Relaxed structures from a DFT study of a free-standing (001) film of 6 cation layers cut from monoclinic (P21/c) Hf0.5Zr0.5O2; Hf and Zr in alternate planes, 2×1 cell, bare, doped with 2 N for O and 1 O vacancy per 53 Å² cell

They can include metastable forms, forms that only their symmetry keeps from distorting, and reference structures, such as a clean host or a free molecule. Many lattices were held, and may come from another functional. Learned potentials proposed many of the starting structures, and made any amorphous part.

A film (12 Hf, 2 N, 45 O and 12 Zr atoms), relaxed in r2SCAN+rVV10:
71
Lattice="10.2174 0 0 0 5.2076 0 0 0 29.4" pbc="T T F"
O 9.155 1.49 6.985
O 6.816 4.359 7.026
O 3.954 4.439 7.073
O 1.024 4.103 7.207
Hf 7.969 0.379 8.033
Zr 5.415 3.419 7.974
Zr 0.045 2.701 8.116
Hf 2.491 4.876 8.316
O 6.624 1.774 8.592
O 1.577 1.503 8.654
O 8.886 4.005 9.127
O 3.817 3.612 9.446
O 3.772 0.962 9.597
O 9.029 1.374 9.659
O 6.276 4.1 9.765
O 1.199 3.856 9.862
Hf 2.549 2.329 10.503
Hf 7.515 2.523 10.45
Zr 9.894 5.022 10.837
Zr 4.743 4.994 10.914
O 6.289 1.197 11.328
O 1.19 1.093 11.366
O 8.31 3.935 11.781
O 3.186 3.878 11.927
O 3.607 1.32 12.192
O 8.706 1.346 12.182
O 0.486 4.186 12.624
O 5.653 4.158 12.645
Hf 2.066 0.224 13.136
Hf 7.195 0.274 13.107
Zr 4.318 2.844 13.537
Zr 9.435 2.833 13.485
O 0.818 1.594 13.968
O 5.915 1.583 13.977
O 7.88 3.961 14.43
O 2.758 3.959 14.506
O 3.178 1.306 14.812
O 8.289 1.31 14.797
O 0.048 3.635 15.299
O 5.155 3.649 15.347
Hf 1.636 2.409 15.768
Hf 6.766 2.415 15.757
Zr 9.008 5.002 16.129
Zr 3.895 5.019 16.167
O 0.402 1.039 16.599
O 5.462 1.106 16.627
O 7.475 3.896 17.041
O 2.362 3.901 17.095
O 7.844 1.344 17.462
O 2.765 1.357 17.481
O 9.897 4.157 17.905
O 4.696 4.291 18.065
Hf 1.25 0.183 18.396
Hf 6.265 0.351 18.438
Zr 8.633 2.849 18.738
Zr 3.483 2.808 18.825
O 10.117 1.409 19.278
O 5.155 1.71 19.447
N 7.191 4.153 19.647
N 1.916 3.847 19.73
O 2.393 1.237 20.206
O 7.559 1.523 20.354
O 9.518 3.564 20.593
Hf 6.243 3 20.908
O 4.384 3.791 20.918
Hf 0.784 2.307 21.033
Zr 2.694 4.699 21.341
Zr 8.496 5.123 21.273
O 10.188 0.78 22.012
O 7.192 4.059 22.32
O 1.759 3.381 22.415

A film (12 Hf, 2 N, 45 O and 12 Zr atoms), relaxed in r2SCAN+rVV10:
71
Lattice="10.2174 0 0 0 5.2076 0 0 0 29.4" pbc="T T F"
O 9.148 1.456 6.995
O 6.798 4.308 7.068
O 3.939 4.378 7.103
O 1 4.081 7.235
Hf 7.971 0.336 8.043
Zr 5.4 3.363 8.014
Zr 0.038 2.661 8.135
Hf 2.479 4.836 8.342
O 6.623 1.719 8.611
O 1.585 1.475 8.66
O 8.864 3.953 9.157
O 3.799 3.576 9.478
O 3.768 0.921 9.622
O 9.034 1.322 9.664
O 6.25 4.024 9.819
O 1.179 3.808 9.887
Hf 2.537 2.287 10.525
Hf 7.518 2.467 10.472
Zr 4.728 4.953 10.947
Zr 9.875 4.974 10.863
O 6.284 1.141 11.341
O 1.185 1.031 11.367
O 8.276 3.893 11.818
O 3.159 3.84 11.957
O 3.593 1.293 12.211
O 8.697 1.312 12.176
O 0.451 4.157 12.663
O 5.596 4.164 12.73
Hf 2.055 0.177 13.15
Hf 7.184 0.239 13.126
Zr 9.407 2.784 13.512
Zr 4.283 2.804 13.58
O 0.816 1.571 13.956
O 5.919 1.593 13.969
O 2.714 3.915 14.544
O 7.836 3.912 14.473
O 3.173 1.239 14.813
O 8.279 1.255 14.77
O 10.209 3.544 15.352
O 5.057 3.528 15.484
Hf 1.619 2.351 15.771
Hf 6.748 2.371 15.757
Zr 9.001 4.973 16.146
Zr 3.851 5.005 16.229
O 0.413 0.936 16.561
O 5.504 0.954 16.581
O 2.308 3.842 17.147
O 7.365 3.923 17.094
O 2.72 1.311 17.413
O 7.869 1.385 17.377
O 9.774 4.193 17.965
Hf 1.229 0.107 18.422
Hf 6.413 0.254 18.395
O 4.511 4.436 18.371
Zr 8.462 2.881 18.796
Zr 3.314 2.742 18.86
O 10.088 1.476 19.161
O 5.052 1.565 19.302
O 1.793 3.774 19.722
N 6.976 4.026 19.753
N 2.363 1.171 20.117
O 7.488 1.376 20.088
Zr 4.083 0.16 20.576
O 9.471 3.612 20.607
Hf 0.655 2.152 20.821
O 4.217 3.409 20.902
Hf 6.082 2.62 21.12
Zr 8.208 4.966 21.344
O 5.314 0.901 21.896
O 9.786 0.958 21.937
O 7.166 3.663 22.405

A film (12 Hf, 2 N, 45 O and 12 Zr atoms), relaxed in r2SCAN+rVV10:
71
Lattice="10.2174 0 0 0 5.2076 0 0 0 29.3" pbc="T T F"
O 9.148 1.453 7.037
O 6.819 4.348 7.022
O 3.94 4.433 7.098
O 1.034 4.048 7.247
Zr 5.413 3.416 7.97
Hf 7.943 0.352 8.081
Zr 0.024 2.672 8.162
Hf 2.482 4.853 8.356
O 6.613 1.777 8.602
O 1.52 1.453 8.763
O 8.892 3.987 9.158
O 3.819 3.595 9.477
O 3.764 0.957 9.583
O 9.007 1.352 9.709
O 6.292 4.134 9.729
O 1.21 3.86 9.92
Hf 2.549 2.311 10.532
Hf 7.505 2.541 10.457
Zr 4.75 5.004 10.914
Zr 9.899 5.007 10.898
O 6.318 1.181 11.323
O 1.156 1.14 11.506
O 8.347 3.904 11.786
O 3.198 3.887 11.966
O 3.623 1.311 12.149
O 8.746 1.294 12.233
O 5.715 4.105 12.57
O 0.514 4.115 12.704
Hf 7.219 0.232 13.106
Hf 2.087 0.218 13.159
Zr 4.385 2.833 13.523
Zr 9.479 2.729 13.566
O 5.923 1.546 13.929
O 0.752 1.36 14.26
O 7.908 3.875 14.397
O 2.753 3.958 14.548
O 3.247 1.324 14.7
O 8.25 1.23 14.801
O 5.142 3.629 15.301
O -0.001 3.45 15.461
Hf 1.805 2.515 15.721
Hf 6.748 2.385 15.761
Zr 8.84 4.889 16.153
Zr 3.871 5.084 16.209
O 5.497 1.061 16.622
O 2.357 3.926 17.142
N 7.439 3.854 17.089
N 2.519 1.328 17.331
O 7.95 1.298 17.422
O 9.893 4.425 17.899
O 4.715 4.237 17.988
Hf 6.388 0.194 18.396
Hf 1.332 0.168 18.57
Zr 3.512 2.759 18.713
Zr 8.621 2.875 18.704
O 0.098 1.717 19.076
O 5.119 1.586 19.22
O 2.073 3.872 19.732
O 7.133 3.956 19.694
O 7.486 1.279 20.141
O 2.345 1.2 20.257
O 9.58 3.724 20.516
O 4.446 3.624 20.612
Hf 0.812 2.428 21.064
Hf 5.931 2.38 21.084
Zr 8.285 4.95 21.342
Zr 3.229 4.904 21.425
O 9.834 1.053 21.874
O 4.794 0.986 21.961
O 7.104 3.612 22.238
O 1.949 3.622 22.278

A film (12 Hf, 2 N, 45 O and 12 Zr atoms), relaxed in r2SCAN+rVV10:
71
Lattice="10.2174 0 0 0 5.2076 0 0 0 29.3" pbc="T T F"
O 9.191 1.541 7.012
O 6.863 4.386 7.085
O 4.007 4.451 7.117
O 1.061 4.154 7.237
Zr 5.467 3.444 8.036
Hf 8.022 0.419 8.069
Zr 0.096 2.741 8.143
Hf 2.54 4.906 8.348
O 1.644 1.547 8.659
O 6.669 1.792 8.666
O 8.927 4.038 9.172
O 3.866 3.636 9.483
O 3.825 0.973 9.64
O 9.085 1.411 9.679
O 6.319 4.122 9.84
O 1.246 3.882 9.885
Hf 2.599 2.353 10.527
Hf 7.569 2.539 10.515
Zr 9.931 5.053 10.863
Zr 4.773 4.997 10.974
O 1.237 1.113 11.368
O 6.288 1.256 11.442
O 8.336 3.985 11.838
O 3.233 3.881 11.954
O 3.65 1.325 12.222
O 8.723 1.403 12.162
O 0.527 4.222 12.634
O 5.693 4.146 12.728
Hf 2.101 0.249 13.149
Hf 7.223 0.321 13.138
Zr 9.495 2.871 13.512
Zr 4.353 2.81 13.6
O 0.841 1.631 13.939
O 5.885 1.449 14.22
O 2.772 3.931 14.481
O 7.88 4.019 14.497
O 8.365 1.377 14.714
O 3.164 1.287 14.814
O 0.011 3.652 15.348
O 5.111 3.524 15.468
Hf 6.926 2.589 15.709
Hf 1.64 2.446 15.788
Zr 3.719 4.95 16.199
Zr 8.989 5.139 16.205
O 0.402 1.094 16.629
N 2.323 3.907 17.137
O 7.464 3.998 17.126
N 7.62 1.403 17.331
O 2.838 1.354 17.446
O 4.784 4.476 17.925
O 9.805 4.313 18.019
Hf 1.268 0.249 18.425
Hf 6.442 0.237 18.573
Zr 8.613 2.821 18.72
Zr 3.502 2.931 18.739
O 5.2 1.772 19.095
O 0.013 1.662 19.228
O 7.173 3.934 19.734
O 2.012 4.016 19.731
O 2.373 1.339 20.169
O 7.454 1.263 20.26
O 4.458 3.776 20.546
O 9.544 3.682 20.634
Hf 0.817 2.446 21.105
Hf 5.917 2.485 21.077
Zr 3.169 5.007 21.373
Zr 8.33 4.967 21.437
O 4.727 1.108 21.892
O 9.895 1.046 21.973
O 1.988 3.67 22.27
O 7.051 3.681 22.288

A film (12 Hf, 2 N, 45 O and 12 Zr atoms), relaxed in r2SCAN+rVV10:
71
Lattice="10.2174 0 0 0 5.2076 0 0 0 29.2" pbc="T T F"
O 9.234 1.446 6.975
O 6.892 4.321 7.008
O 4.025 4.397 7.067
O 1.101 4.061 7.206
Hf 8.044 0.336 8.023
Zr 5.494 3.382 7.959
Zr 0.118 2.657 8.108
Hf 2.567 4.836 8.314
O 6.71 1.743 8.568
O 1.643 1.458 8.666
O 8.962 3.958 9.117
O 3.894 3.577 9.444
O 3.851 0.931 9.569
O 9.111 1.325 9.647
O 6.356 4.073 9.739
O 1.275 3.819 9.872
Hf 7.608 2.503 10.425
Hf 2.629 2.288 10.497
Zr 9.976 4.987 10.841
Zr 4.817 4.963 10.893
O 6.379 1.162 11.286
O 1.27 1.061 11.387
O 8.397 3.907 11.756
O 3.257 3.848 11.929
O 3.699 1.287 12.155
O 8.8 1.325 12.163
O 5.73 4.137 12.615
O 0.556 4.155 12.67
Hf 2.168 0.179 13.13
Hf 7.259 0.259 13.055
Zr 4.414 2.804 13.532
Zr 9.537 2.767 13.5
O 6.013 1.58 13.928
O 0.881 1.507 14.012
O 7.965 3.945 14.384
O 2.815 3.89 14.531
O 3.276 1.25 14.735
O 8.34 1.301 14.736
O 5.248 3.587 15.329
O 0.057 3.455 15.455
Hf 1.753 2.329 15.796
Hf 6.872 2.412 15.77
Zr 9.031 5.002 15.986
Zr 3.961 5.011 16.146
O 5.672 0.96 16.528
O 0.497 0.763 16.623
O 2.366 3.912 17.118
N 7.811 3.84 17.18
O 7.998 1.248 17.405
N 2.935 1.363 17.415
O 4.847 4.195 17.939
Hf 6.466 0.138 18.337
Hf 1.53 0.335 18.365
Zr 8.543 2.679 18.786
Zr 3.637 2.808 18.753
O 0.193 1.799 19.013
O 5.29 1.623 19.211
O 7.13 3.932 19.733
O 2.174 4.034 19.665
O 7.58 1.27 20.129
O 2.444 1.355 20.211
O 9.693 3.887 20.231
O 4.507 3.648 20.673
Hf 0.893 2.544 20.949
Hf 6.006 2.417 21.091
Zr 8.409 4.958 21.292
Zr 3.26 4.991 21.363
O 9.908 1.17 21.762
O 4.851 1.026 21.943
O 7.31 3.587 22.225
O 1.941 3.755 22.215

A film (12 Hf, 2 N, 45 O and 12 Zr atoms), relaxed in r2SCAN+rVV10:
71
Lattice="10.2174 0 0 0 5.2076 0 0 0 29.3" pbc="T T F"
O 9.168 1.548 7.003
O 6.844 4.391 7.072
O 3.99 4.465 7.11
O 1.05 4.149 7.222
Zr 5.447 3.452 8.025
Hf 7.997 0.428 8.058
Zr 0.072 2.749 8.133
Hf 2.519 4.909 8.341
O 1.611 1.544 8.661
O 6.638 1.794 8.66
O 8.914 4.056 9.148
O 3.844 3.635 9.475
O 3.794 0.974 9.64
O 9.053 1.422 9.675
O 6.3 4.13 9.829
O 1.225 3.887 9.873
Hf 2.569 2.357 10.516
Hf 7.53 2.528 10.521
Zr 9.899 5.057 10.846
Zr 4.763 5.007 10.964
O 1.212 1.114 11.37
O 6.244 1.273 11.447
O 8.313 3.992 11.807
O 3.214 3.875 11.95
O 3.619 1.32 12.223
O 8.696 1.405 12.166
O 0.512 4.205 12.605
O 5.665 4.141 12.717
Hf 2.059 0.23 13.119
Hf 7.238 0.286 13.177
Zr 9.427 2.9 13.516
Zr 4.365 2.795 13.559
O 0.841 1.612 13.964
O 5.861 1.427 14.256
O 2.784 3.927 14.494
N 7.903 4.015 14.528
O 8.384 1.379 14.734
O 3.182 1.276 14.816
O 0.109 3.69 15.335
O 5.102 3.554 15.453
Hf 1.599 2.403 15.731
Hf 6.94 2.601 15.676
Zr 3.765 4.956 16.101
Zr 8.942 5.085 16.154
O 0.417 1.06 16.623
O 2.356 3.894 17.085
O 7.438 3.973 17.187
O 2.831 1.354 17.436
N 7.649 1.379 17.356
O 4.744 4.482 17.899
O 9.854 4.229 17.98
Hf 1.221 0.263 18.405
Hf 6.461 0.201 18.559
Zr 8.601 2.795 18.705
Zr 3.559 2.894 18.729
O 5.208 1.749 19.094
O 0.005 1.613 19.252
O 2.06 4.01 19.647
O 7.183 3.914 19.753
O 2.383 1.343 20.162
O 7.46 1.239 20.263
O 4.48 3.741 20.53
O 9.579 3.692 20.618
Hf 0.822 2.431 21.1
Hf 5.946 2.467 21.086
Zr 3.191 5.001 21.327
Zr 8.349 4.951 21.436
O 4.745 1.083 21.88
O 9.898 1.052 21.985
O 1.995 3.686 22.226
O 7.079 3.658 22.297

A film (12 Hf, 2 N, 45 O and 12 Zr atoms), relaxed in r2SCAN+rVV10:
71
Lattice="10.2174 0 0 0 5.2076 0 0 0 29.3" pbc="T T F"
O 6.643 4.383 7.016
O 8.974 1.411 7.151
O 3.788 4.587 7.223
O 1.04 3.774 7.362
Zr 5.244 3.469 7.981
Hf 7.691 0.362 8.182
Zr 10.037 2.599 8.31
Hf 2.304 4.792 8.499
O 6.395 1.849 8.702
O 8.796 4.063 9.111
O 1.091 1.207 9.205
O 3.629 3.535 9.552
O 3.511 0.941 9.693
O 6.13 4.268 9.68
O 8.732 1.418 9.802
O 1.05 3.805 10.061
Hf 7.277 2.623 10.576
Hf 2.365 2.287 10.713
Zr 9.827 5.131 10.883
Zr 4.601 5.014 10.969
O 6.086 1.221 11.401
O 8.209 4.165 11.616
O 0.898 1.347 11.952
O 3.134 3.827 12.056
O 8.496 1.497 12.245
O 3.458 1.233 12.255
O 5.723 3.978 12.464
O 0.418 4.092 12.724
Hf 7.18 0.178 13.088
Hf 1.97 0.102 13.356
Zr 4.395 2.761 13.53
Zr 9.716 2.452 13.612
O 5.906 1.491 14.006
O 8.098 3.862 14.34
O 2.839 3.854 14.629
O 8.228 1.218 14.743
N 0.662 0.982 14.77
O 3.31 1.276 14.781
O 5.319 3.721 15.201
O 0.149 3.376 15.469
Hf 6.876 2.46 15.7
Hf 1.925 2.395 15.849
Zr 9.246 5.008 15.866
Zr 4.042 5.06 16.226
O 5.646 1.135 16.64
O 7.67 3.976 16.96
O 2.545 3.909 17.203
O 8.126 1.432 17.341
N 2.775 1.301 17.444
O 10.058 4.535 17.789
O 5.006 4.187 17.922
Hf 6.619 0.274 18.327
Hf 1.52 0.158 18.594
Zr 8.901 2.953 18.583
Zr 3.753 2.773 18.723
O 0.323 1.78 19.03
O 5.319 1.543 19.25
O 7.408 3.988 19.558
O 2.328 3.891 19.753
O 7.707 1.309 20.076
O 2.528 1.213 20.308
O 9.867 3.824 20.408
O 4.704 3.658 20.594
Hf 6.166 2.388 21.057
Hf 1.039 2.488 21.054
Zr 8.528 4.998 21.25
Zr 3.473 4.934 21.427
O 10.02 1.131 21.833
O 5.033 1.024 21.975
O 7.359 3.655 22.145
O 2.174 3.671 22.284

A film (12 Hf, 2 N, 45 O and 12 Zr atoms), relaxed in r2SCAN+rVV10:
71
Lattice="10.2174 0 0 0 5.2076 0 0 0 29.3" pbc="T T F"
O 9.169 1.481 7.018
O 6.845 4.338 7.075
O 3.98 4.376 7.11
O 1.04 4.093 7.237
Zr 5.452 3.394 8.029
Hf 7.998 0.362 8.077
Zr 0.07 2.686 8.145
Hf 2.522 4.849 8.347
O 1.609 1.484 8.676
O 6.652 1.747 8.664
O 8.914 3.986 9.174
O 3.854 3.582 9.49
O 3.806 0.915 9.614
O 9.063 1.36 9.685
O 6.311 4.087 9.821
O 1.238 3.842 9.888
Hf 2.584 2.292 10.513
Hf 7.55 2.5 10.509
Zr 9.931 5.012 10.867
Zr 4.755 4.939 10.971
O 1.207 1.096 11.398
O 6.272 1.208 11.427
O 8.326 3.951 11.83
O 3.208 3.827 11.979
O 3.643 1.274 12.168
O 8.695 1.371 12.165
O 0.513 4.175 12.643
O 5.686 4.101 12.701
Hf 7.193 0.269 13.11
Hf 2.112 0.218 13.162
Zr 9.477 2.833 13.496
Zr 4.288 2.719 13.605
O 0.772 1.552 13.97
O 5.889 1.425 14.211
O 2.705 3.865 14.521
O 7.869 3.971 14.491
O 8.348 1.325 14.728
N 3.179 1.237 14.806
O 10.216 3.613 15.348
O 5.128 3.57 15.418
Hf 1.62 2.341 15.741
Hf 6.907 2.541 15.676
Zr 3.709 4.926 16.079
Zr 8.969 5.072 16.173
O 0.364 1.034 16.655
O 2.287 3.854 17.11
O 7.436 3.953 17.123
N 7.564 1.356 17.335
O 2.764 1.312 17.485
O 4.707 4.418 17.912
O 9.799 4.219 18.002
Hf 1.192 0.225 18.443
Hf 6.397 0.16 18.551
Zr 8.56 2.762 18.696
Zr 3.507 2.868 18.731
O 5.145 1.691 19.107
O 10.163 1.579 19.263
O 7.126 3.86 19.722
O 2.005 3.956 19.674
O 2.308 1.279 20.201
O 7.403 1.188 20.251
O 4.422 3.691 20.546
O 9.519 3.652 20.617
Hf 0.756 2.386 21.119
Hf 5.885 2.411 21.082
Zr 3.134 4.947 21.353
Zr 8.289 4.909 21.432
O 4.693 1.033 21.895
O 9.822 1.011 21.999
O 1.929 3.638 22.249
O 7.019 3.612 22.282
